First-principles data

Task: estimate the DFT (LDA) result for tetragonal RuIr$_3$ [P4/mmm].
Answer: density of states within about 0.2 eV of the Fermi energy 0.919 states/eV per atom and mean Fermi velocity ⟨v$_F$⟩ 6.312 10⁵ m/s

Q: What does DFT-PBEsol give for the (100) surface of tetragonal Pd$_5$Zn$_2$Al [I4/mmm] (4.0 Å film)?
A: The density of states within about 0.2 eV of the Fermi energy is 0.430 states/eV per atom.

Task: estimate the optPBE-vdW result for the (001) surface of orthorhombic TaNb$_3$O$_8$ [Immm] (10.5 Å film).
Answer: density of states within about 0.2 eV of the Fermi energy 0.460 states/eV per atom

Q: What does DFT-HSE06 give for the (0001) surface of hexagonal Co$_2$Sn$_3$ [P6$_3$/mmc] (18.9 Å film)?
A: The density of states within about 0.2 eV of the Fermi energy is 0.371 states/eV per atom.